First-principles data

When InAs (F-43m) with Sb on 3.12% of the As sites (5.6×10²⁰ cm⁻³) (periodic array of neutral dopants, at the undoped r2SCAN+rVV10 lattice, no spin-orbit coupling) is calculated with LAK on r2SCAN geometries (remark: the same calculation in HSE06 missed its lab check), the calculated change in E$_{g}$ with doping (host-like valence edge to host-like conduction edge) is 0.003 eV.
When the point defect B$_\text{Mg}$ in ordered Mg$_{0.25}$Zn$_{0.75}$Se (space group P-43m, no. 215) (an ordered alloy) is calculated with r2SCAN with HSE06 band edges (remark: this method missed its lab check), the q$_{max}$ (stable charge states) is 1 e and the lowest stable charge state is 0.00 e.
We ran r2SCAN on HSE06 geometries on Mn$_\text{i}$–Au$_\text{Si}$ in Si (charge -1, spin 5/2, about C3v symmetry, nucleus: Si with 4 Si at 2.32 to 2.44 Å and 1 Mn at 2.50 Å, 2.5 Å from the atom with the most spin, mean of 3 alike) (remark: sensitive to the k-mesh; the isotropic part lacks core polarization) and found that its A$_{iso}$(²⁹Si) is 2.15 MHz and its axial component b of the ²⁹Si hyperfine tensor (A∥ = a + 2b) is 1.28 MHz.
When the reaction Pd(THF)2* + 2 Cl* → Pd vacancy + PdCl2(THF)2(g) at a top Pd atom (originally bonded to 4 Cl) on α-PdCl2(110) (1.55 nm² cell) is calculated with rev-vdW-DF2//r2SCAN+rVV10 (remark: not checked against measurements; a state may be metastable), the ΔE$_{des}$ of the etch product is 2.93 eV.
When Si$_\text{Ga}$–Fe$_\text{Ga}$ in GaN (charge 0, C1 symmetry) is calculated with RPBE at r2SCAN's lattice, the interatomic distance d_Si–N from the defect Si, averaged over 4 adjacent N atoms is 1.776 Å.
We ran DFT-HSE06 on an O vacancy near the interface of HfO$_{2}$ on SiO$_{2}$ on Si(001) (0.4 Å into the amorphous SiO2 from interface 3, the second interface of SiO2 with HfO2, at a site bonded to 2 Hf + 1 Si, Fermi level at the VBM of Si, against O2 molecules) (remark: one site in one model; not checked against measurements) and found that its ΔE$_{f}$, charge state +1 is 6.89 eV and its ΔE$_{f}$, charge state 0 is 5.46 eV.
We ran harmonic transition-state theory on r2SCAN+rVV10//rev-vdW-DF2 on Mo((CH$_{3}$)$_{3}$CN)2Cl$_{2}$(ads) → Mo((CH$_{3}$)$_{3}$CN)2Cl(ads) + Cl(ads) on the Mo(110) surface precovered with 11.4 Si atoms per nm² (1.75 nm² cell) (remark: the same calculation in rev-vdW-DF2 missed its lab check on clean surfaces' barriers; the surface itself rearranges; an adsorbed state may be short-lived; may be too fast, as any rise to the separated fragments isn't counted) and found that its log10 of the forward rate coefficient in s⁻¹ at 200 °C is 9.7, its log10 of the forward rate coefficient in s⁻¹ at 300 °C is 10.3 and its log10 of the forward rate coefficient in s⁻¹ at 400 °C is 10.7.
We ran HSE06 ΔSCF on a Si atom (bonded to 3 Si at 2.36 to 2.43 Å; 2.1 Å from the defect's centre; 7.5 Å into the Si from the other interface) at a Si vacancy (charge -2; 7.5 Å into the Si from the interface) in a stack of pseudomorphic Si$_{0.75}$Ge$_{0.25}$/Si(001) (remark: atoms' shifts narrowly missed their lab check; one small model of the interface; the frozen core made Si's shifts 12% too large in test molecules) and found that its Si 2p BE shift vs. the same atom without the defect is -0.95 eV.